{"compound": "reaction MoH(Cp)* → Mo(Cp)* + H* on Si-terminated hexagonal MoSi2(10-11)", "method": "rev-vdW-DF2", "Mo-H bond length in the transition state (breaking bond) [angstrom]": 2.33, "magnitude of the TS imaginary frequency with the slab atoms held fixed [1/cm]": 934, "q_ads(TS), net Bader charge [e]": -0.07, "ZPE correction to the forward barrier [eV]": -0.08}
{"compound": "*MoH2 + *H → *MoH + *H2 over Mo/N-terminated β-phase Mo2N(001)", "method": "rev-vdW-DF2", "Mo-H bond length in the transition state (breaking bond) [angstrom]": 2.38, "r‡(H–H), forming bond [angstrom]": 1.10, "magnitude of the TS imaginary frequency with the slab atoms held fixed [1/cm]": 662, "q_ads(TS), net Bader charge [e]": -0.47, "ZPE correction to the forward barrier [eV]": -0.03}
{"compound": "the reaction MoH* → Mo* + H* on Mo(111)", "method": "rev-vdW-DF2", "Mo-H bond length in the transition state (breaking bond) [angstrom]": 3.06, "magnitude of the TS imaginary frequency with the slab atoms held fixed [1/cm]": 155, "q_ads(TS), net Bader charge [e]": -0.53, "ZPE correction to the forward barrier [eV]": -0.05}